First-principles data

- Hf$_{3}$N$_{5}$Ti$_{2}$ in C2/m, P replacing N (P$_\text{N}$) (site 1 of 3), substituted fraction x = 1/15: PBEsol (remark: doubtful: it includes the strain energy of another functional's geometry) substitution energy 3.9 eV
- (100) FeB-type GeZr surface, 14.2 Å thick film: AM05 density of states within about 0.2 eV of the Fermi level 0.511 states/eV per atom
- BeZnO2 in P3m1, (11-20) surface, 7.4 Å film: PW91 calculated smallest direct gap 2.624 eV
- MoSe$_{3}$TeW in C2/m, sheet, 2L: rev-vdW-DF2 hole mass (harmonic mean over directions) 1.202 m_e
- C$_{5}$Ge$_{3}$ in P-43m: rSCAN volume 10 Å³ per atom
- Li$_{7}$Pb$_{2}$ in Cmmm, Cd replacing Pb (Cd$_\text{Pb}$) (next to 13 Li and 1 Pb), substituted fraction x = 1/8: PET-MAD-S 1.6 (machine-learned potential) substitution energy 0.8 eV
- Cu$_{2}$FN in P-4m2, O replacing F (O$_\text{F}$), O doping level: 12.5%: r2SCAN lattice constant a 2.885 Å, lattice constant c 5.486 Å, mean distance from the doped site to its 4 nearest neighbours 1.978 Å, change in volume per atom -1.614 %
- FH$_{3}$Na$_{4}$ in Pm-3m: PBEsol electron effective mass 0.46 electron masses